Calculated properties

* Cl2 adsorbed on the clean anatase TiO2(101) surface, associative (non-dissociative) adsorption at 0.86 nm⁻²: r2SCAN+rVV10 Bader charge on the adsorbate (net, positive for electron loss) 0.03 e, vacuum level shift upon adsorption -0.26 eV
* bulk Mo in Im-3m, etch reaction Mo(s) + Hhfac(g) → Mo(hfac)(g) + 0.5 H2(g): rev-vdW-DF2//r2SCAN+rVV10 (remark: only r2SCAN+rVV10 has a lab check's verdict) net reaction energy per atom removed 4.42 eV
* amorphous Ga-Zn oxide (Ga:Zn = 1:1), O atom (bonded to 1 Ga and 2 Zn; 2.53 Å from the defect) at an O vacancy holding two H (charge 0; as two H on metals; the missing O was bonded to 2 Ga and 1 Zn; nearest metals Ga at 1.8 Å, Zn at 1.9 Å, Ga at 2.2 Å, Zn at 3.2 Å and Ga at 3.2 Å): DFT-r2SCAN (remark: not checked against measurements; a learned potential made the glass; with the core hole its sign may differ) O 1s binding energy shift without final-state effects, relative to the O average in the defect-free film -0.45 eV, ΔEB(O 1s, initial state) with respect to the same site in the defect-free cell -0.17 eV
* ligand-exchange equilibrium [Sn(OH)4(H2O)2] + NH2OH ⇌ [Sn(NH2OH)(OH)4(H2O)] + H2O in water, ligand, in any protonation state: hydroxylamine: PBE0-D3(BJ)/SMD//B3LYP-D4 with 12 explicit outer waters (remark: not checked against measurements, and ωB97M-V/SMD's mean absolute error on binding constants is 1.8 log units) log K at 25 °C 1.4
* surface reaction TiBr* + H* → Ti* + HBr* on the Al-terminated Al3Ti(110) surface: harmonic transition-state theory on optB88-vdW//rev-vdW-DF2 (remark: the same calculation in rev-vdW-DF2 missed its lab check on barriers; the saddle is mainly another motion than the bond's breaking) log10 of the site-normalized backward rate constant in s⁻¹ at unit coverages, 300 °C 11.2
* diamond cubic Si in Fd-3m, In on Si's site next to interstitial O, charge 0, Cs symmetry, atom: the defect's O, with 2 Si as neighbours: DFT-r2SCAN ∠(Si–O–Si) 155 degrees
* reaction Ru(EtCp)(dmpd)* → Ru(EtCp)* + dmpd* on Ru(0001) precovered with 5.0 O per nm², 1.59 nm² cell, dmpd: 2,4-dimethylpentadienyl: harmonic transition-state theory on r2SCAN+rVV10//rev-vdW-DF2 (remark: the same calculation in rev-vdW-DF2 missed its lab check on clean surfaces' barriers; the barrier may be too high, as the path starts above the reactants' lowest state; the path may rise further; only an estimate, as no saddle converged; may be too fast, as any rise to the separated fragments isn't counted) log10(k1/s⁻¹), forward step, T = 200 °C -7.8, log10(k1/s⁻¹), forward step, T = 300 °C -4.3, log10(k1/s⁻¹), forward step, T = 400 °C -1.9, log10 of the reactive sticking probability at 300 °C, assuming no blocking by the layer -5.6
* a-InZnO (In:Zn = 1:3), nearest metal to an H on metal at interstitial H (charge -1): HSE06 ΔSCF on r2SCAN geometries (remark: not checked against measurements; a learned potential made the glass; without the cell's charged background, about 0.2 eV higher per unit of positive charge; some sites include a lasting rearrangement of the glass; most sites probably have a lower form) Zn 2p core-level shift (CLS) averaged over 15 Zn sites and referenced to the mean Zn binding energy in the defect-free film 0.08 eV, lowest shift in Zn 2p core-electron binding energy (ΔCEBE) among 15 zinc sites, measured from the zinc mean in the defect-free film -0.30 eV, Zn 2p binding energy minus its mean over Zn atoms in the defect-free film, highest of 15 sites where the atom in question is Zn 0.33 eV, chemical shift of the Zn 2p binding energy with respect to its average in the defect-free film, averaged over the 10 Zn atoms bound to 3 O and 1 H 0.18 eV, chemical shift of the Zn 2p binding energy with respect to its average in the defect-free film, averaged over the 4 Zn atoms bound to 4 O and 1 H -0.08 eV
* LuPt2B in P6_222, No. 180, at the r2SCAN equilibrium geometry: LAK vF (Fermi-surface average) 3.43 ×10⁵ m/s
* bare Co(0001), ordered monolayer of the sulfonic acid C18H38O3S (R-SO3H → RSO3* + ½ H2, R = octadecyl), 3.81 molecules per nm², 1 per cell: rev-vdW-DF2 (remark: not checked against measurements; uncertain by about 0.2 μB) m_spin(coated FM slab) − m_spin(uncoated FM slab) 0.1 μB per molecule
* low-cristobalite SiO2 (101) facet terminated by single silanols at 4.9/nm², C atom (in a molecule with no bond to the surface; bonded to 3 H and C; C-C 1.52 Å) of intact adsorbed Hf(NEtMe)4, 0.61 nm⁻² coverage: PBEsol ΔSCF on r2SCAN+rVV10 geometries (remark: its lab check passed, but had no case like this; at best metastable, as a reacted form is lower) EB(C 1s) (adsorbate-free surface E_vac = 0, calibrated to one experimental line) 290.40 eV
* gas-phase reaction Si(OCH3)3(CH2CH2CH3) + Si(OH)(OSiH3)3 → Si(OCH3)2(CH2CH2CH3)(OSi(OSiH3)3) + CH3OH, second reactant: a molecular model of a lone silanol; surface modeled: silica: ωB97X-D3(BJ) length of the first reactant's silicon–oxygen bond undergoing reaction 1.64 Å, MBO of the reacting Si–O bond in reactant 1 1.21, Hirshfeld atomic charge on silicon in reactant 1 0.51 e, H–O bond length (reacting bond, second reactant) 0.96 Å, Mayer bond order (MBO) of the reactive H–O bond in the second reactant 0.93